Computed values

Calculations on the Ag2GeSbS4(110) surface in Pmn21 (10.3-Å-thick slab) with DFT (r2SCAN) yield an electron affinity of 3.45 eV.
With DFT (r2SCAN), we obtain for Sr2Ca3Zn2 in P-1 a density of states within about 0.4 eV of the Fermi energy of 1.074 states/eV per atom.
With MACE-MPA-0 (machine-learned potential), we obtain for PdAuSb2 in P-3m1 a GH of 20.29 GPa, a Hill-averaged Young's modulus of 56.40 GPa, a c11 of 109.9 GPa, a c12 of 78.86 GPa, a c13 of 63.43 GPa and a c33 of 137.7 GPa.
Calculations on Ge substituting for Sb (site 2 of 2) in Al2PSb in R3m (1 in 8) with DFT (r2SCAN) (remark: doubtful: the moment doesn't fit the electron count, so bands are partly filled on this k-mesh) yield a net spin magnetic moment per cell of 0.556 μ_B and a maximum spin magnetic moment on a single atom of 0.068 μ_B.
With DFT (r2SCAN), we obtain for Sc3Ir2Co in P-3m1 an enthalpy of formation of -0.91 eV atom⁻¹.
Calculations on the CaZnO2(001) surface in Pnma (10.7-Å-thick slab) with HISS yield an electron affinity of 3.31 eV.
Calculations on Zr3Ti2N5 in Immm with hybrid DFT (HSE06) yield a theoretical energy gap of 0.00 eV.
With DFT (PBEsol), we obtain for Mg3Y3Au2Ga in P-62m (remark: without LO-TO splitting) a top zone-centre optical mode of 258 cm-1.
With DFT (PBEsol), we obtain for Sc2Sn5Ge in Amm2 an enthalpy of formation of -0.33 eV atom⁻¹.
Calculations on the TiTaWAl(110) surface in P4mm (6.9-Å-thick slab) with DFT (PBEsol) yield a surface energy γ of 2.53 J/m^2.
Calculations on the Fe3Si4(010) surface in C2/m (3.6-Å-thick slab) with DFT (r2SCAN) yield a mean nearest-neighbour distance of 2.311 Å, a slab thickness between the outermost nuclei of 2.087 Å and a smallest interatomic separation of 2.287 Å.
Calculations on a neutral Pt monovacancy (V(Pt)) (next to 8 Cu, 1 Ge and 3 Pt) in Pt4Cu5Ge in P-1 (pure-element reservoirs, 30-atom supercell) with DFT (PBEsol) yield a formation enthalpy of 1.67 eV.